Simulation summary

1. rutile TiO2 [P42/mnm], Ti-site Fe (Fe_Ti), charge +1, spin 3/2, about C2v symmetry, nucleus: Ti with 6 O at 1.92 to 2.02 Å, 2.94 Å from the atom with the most spin, mean of 2 alike: HSE06 (remark: hardly checked against measurements for such a metal; this charge is never the stable one; the ground state is unsure) ⁴⁷Ti principal hyperfine coupling constant (smallest in magnitude) -2.05 MHz, ⁴⁷Ti principal hyperfine coupling constant (intermediate in magnitude) -2.36 MHz, ⁴⁷Ti hyperfine matrix eigenvalue with the largest absolute value -3.44 MHz, core correction A_1c to the isotropic ⁴⁷Ti HFCC -0.02 MHz
2. 4H-SiC [P63mc], Ti on Si's site next to a vacancy of C, 4H polytype, charge +1, spin 1/2, on the hexagonal site of C and the quasi-cubic site of Si, about Cs symmetry, nucleus: Ti with 3 C at 2.00 to 2.13 Å, part of the defect and with the most spin: HSE06 (remark: transition-metal guests' couplings missed their lab check; much of the isotropic part may be the PAW potential's error; the orbital term is left out, and may be large) ⁴⁷Ti principal hyperfine coupling constant (smallest in magnitude) 2.75 MHz, ⁴⁷Ti principal hyperfine coupling constant (intermediate in magnitude) -3.80 MHz, ⁴⁷Ti hyperfine matrix eigenvalue with the largest absolute value 20.4 MHz, core correction A_1c to the isotropic ⁴⁷Ti HFCC 21.3 MHz